Pt5NiAs (P4/mmm, #123) was studied in BEEF-vdW, where its mean atomic volume equals 16.1 Å^3/atom. Within HSE06 hybrid DFT, LiAs3O8 (C2/m) (remark: doubtful: it includes the strain energy of another functional's geometry) is found to have an E_form of -1.30 eV/atom. VTi2Si2C5 (P3m1) was studied in DFT (PBEsol), where its lowest zone-centre optic mode frequency (negative when imaginary) equals 72.03 cm-1. Within DFT (PBEsol), BaPbTi2O6 (Amm2, #38) is found to have a reciprocal of the direction-averaged inverse hole effective mass of 0.695 m_0. YRu3B2 (P6/mmm, #191) (cell parameters taken from URu3B2) was studied in r2SCAN meta-GGA, where its electronic DOS in a window of about ±0.2 eV centered on the Fermi energy equals 0.608 states/eV per atom. YInOSe2 (P4/nmm, #129) was studied in MACE-MPA-0 (machine-learned potential), where its polycrystalline shear modulus in the Voigt-Reuss-Hill approximation equals 30.96 GPa, its E_Hill equals 80.52 GPa, its Voigt-Reuss-Hill Poisson ratio ν_VRH equals 0.301, its polycrystalline longitudinal sound velocity equals 4.362 km s⁻¹, its shear sound speed (polycrystalline) equals 2.329 km s⁻¹ and its Debye temperature (elastic) equals 276.5 K. Within DFT (PBEsol), NbFe2Pd8 (C2/m) is found to have a total magnetic moment per atom of 0.63 μ_B/atom. Pb5HgSe3Te3 (P3m1, #156) was studied in DFT (PBEsol), where its E_form equals -0.36 eV/atom. RbAlBiH (P3m1, #156) was studied in HSE06 hybrid DFT, where its E_form equals -0.33 eV/atom. Zr5Al3 (I4/mcm) was studied in optB88-vdW (remark: doubtful: the average over energy may be far from the value at the Fermi level itself, and can even change the other way), where its electronic DOS in a window of about ±0.4 eV centered on the Fermi energy equals 1.128 states/eV per atom. Within DFT (PBEsol), Ca2Y3ScO8 (Cm, #8) is found to have a mean atomic volume of 13.3 Å^3/atom. Pb4SrTe5 (R-3m, #166) was studied in HSE06 hybrid DFT, where its theoretical E_g^dir equals 1.470 eV. AuNdO2 (R-3m) was studied in SevenNet-0 (machine-learned potential), where its elastic stiffness c11 equals 192.8 GPa, its elastic stiffness c12 equals 194.3 GPa, its elastic stiffness c13 equals 93.68 GPa, its elastic stiffness c33 equals 96.90 GPa and its elastic stiffness c44 equals -115.1 GPa. Ga3AlNAs3 (R3m) was studied in r2SCAN meta-GGA, where its electronic DOS in a window of about ±0.2 eV centered on the Fermi energy equals 0.066 states/eV per atom. Within MS-PBEl, YZn2Al (P63/mmc) is found to have an electronic DOS in a window of about ±0.2 eV centered on the Fermi energy of 0.231 states/eV per atom. Mn2STe (I-42d, #122) was studied in TASK (remark: not the ground state), where its maximum atom-resolved spin moment equals 4.572 μ_B. Within r2SCAN meta-GGA, ZnSnS (P21/m, #11) (remark: doubtful: it includes the strain energy of another functional's geometry) is found to have an E_form of -0.14 eV/atom. Within MS1, Zr3Pd4In2 (P-3m1, #164) (at a pressure of 9 GPa) is found to have an electronic DOS in a window of about ±0.2 eV centered on the Fermi energy of 0.487 states/eV per atom. Na2MnF6 (P-31m, #162) (moments aligned ferromagnetically) was studied in r2SCANh, where its theoretical VBM–CBM gap equals 4.77 eV. Within PET-MAD-S 1.6 (machine-learned potential), SrMg2Ir4Si4 (I-42m, #121) (remark: without LO-TO splitting) is found to have a highest phonon wavenumber at q = 0 (without LO–TO splitting) of 494 cm-1. Cs4Ta3NbO12 (Im-3m, #229) was studied in r2SCAN meta-GGA, where its theoretical VBM–CBM gap equals 2.07 eV. SrNiTeO6 (P312, #149) was studied in r2SCAN meta-GGA, where its incompressibility equals 112 GPa. Ni3AlGe2 (P4/mmm, #123) (at a pressure of 2.5 GPa) was studied in WC, where its electronic DOS in a window of about ±0.2 eV centered on the Fermi energy equals 0.393 states/eV per atom. Ruddlesden-Popper Ba4Zr3S10 (I4/mmm, #139) (under uniaxial strain of +3% in the [110] direction, other dimensions fixed) was studied in HSE06 hybrid DFT, where its theoretical VBM–CBM gap equals 1.20 eV. ZnCdP8 (P-1, #2) was studied in r2SCAN meta-GGA (remark: doubtful: it includes the strain energy of another functional's geometry), where its E_form equals -0.13 eV/atom. Within HSE06 hybrid DFT, Nb2Rh2GaBi (I-42d, #122) (remark: doubtful) is found to have a conduction-band effective mass of 0.25 m_0. BiIn2TiTe6 (Cm, #8) was studied in DFT-LDA, where its electronic DOS in a window of about ±0.2 eV centered on the Fermi energy equals 0.497 states/eV per atom. TeAsBr (P3m1, #156) was studied in rev-vdW-DF2, where its elastic stiffness c13 equals 15.62 GPa, its elastic stiffness c33 equals 33.92 GPa, its elastic stiffness c44 equals 14.41 GPa and its Voigt-Reuss-Hill Poisson ratio ν_VRH equals 0.247. Within PBEsol+DMFT, Ti3PbO (Pm-3m, #221) is found to have a largest local d moment surviving at long times in the paramagnet of 0.616 μ_B, a maximum equal-time d-shell moment of 1.722 μ_B and a quasiparticle mass enhancement of 1.700. Sn5STe4 (Imm2, #44) (at a pressure of 2 GPa) was studied in SG4, where its mean atomic volume equals 28.3 Å^3/atom. Within DFT (PBEsol), Tl2Ag2SeS (I-4m2, #119) is found to have a theoretical VBM–CBM gap of 0.28 eV. Within DFT (PBEsol), ErRhIn5 (P4/mmm) is found to have an E_form of -0.45 eV/atom.